When interstitial N in Zn4SeS3 in P-43m (an ordered alloy) is calculated with HSE, the distance from the N atom to its nearest neighbour, S (charge +1) is 1.56 Å, the distance from the N atom to its nearest neighbour, S (charge 0) is 1.65 Å and the distance from the N atom to its nearest neighbour, S (charge -1) is 1.66 Å.